Calculated properties

Within PET-MAD-S 1.6 (machine-learned potential), PdPbF6 (space group R-3m) is found to have a lowest optical phonon at the zone centre (negative if imaginary) of -88.37 cm⁻¹.
HfPd4In3 (space group R-3m) was studied in PET-OMAD-S (machine-learned potential), where its lowest optical phonon at the zone centre (negative if imaginary) equals 56.31 cm⁻¹.
Within HSE06 hybrid DFT, L12 TiPd3 (space group Pm-3m) is found to have a lowest optical phonon at the zone centre (negative if imaginary) of 127.0 cm⁻¹.
RbMgSb (space group #129) was studied in GGA-PBEsol, where its lowest optical phonon at the zone centre (negative if imaginary) equals 62.31 cm⁻¹.
Ba3In2O5Se (space group #123) was studied in SevenNet-0 (machine-learned potential), where its lowest optical phonon at the zone centre (negative if imaginary) equals 38.91 cm⁻¹.
Within MACE-MPA-0 (machine-learned potential), Ca2AgGe2 (space group #12) is found to have a lowest optical phonon at the zone centre (negative if imaginary) of 51.10 cm⁻¹.
Zr2IrCo3 (space group R-3m) was studied in PET-OMat-S (machine-learned potential), where its lowest optical phonon at the zone centre (negative if imaginary) equals 70.52 cm⁻¹.
Within MACE-MPA-0 (machine-learned potential), InGe2 (space group #139) (remark: doubtful: it relaxed to a cell whose proportions differ from the given one's by over 8%) is found to have a lowest optical phonon at the zone centre (negative if imaginary) of 31.14 cm⁻¹.
SrNiF4 (space group #63) was studied in MACE-MPA-0 (machine-learned potential), where its lowest optical phonon at the zone centre (negative if imaginary) equals -113.7 cm⁻¹.
Y8C2BiP3 (space group Amm2) was studied in PET-OMat-S (machine-learned potential), where its lowest optical phonon at the zone centre (negative if imaginary) equals -74.65 cm⁻¹.
Sr2Ca2PBiO (space group I4mm) was studied in SevenNet-0+D3(BJ) (machine-learned potential), where its lowest optical phonon at the zone centre (negative if imaginary) equals 56.72 cm⁻¹.
TaMo2Si2C5 (space group #156) was studied in PET-OMAD-S (machine-learned potential), where its lowest optical phonon at the zone centre (negative if imaginary) equals 46.90 cm⁻¹.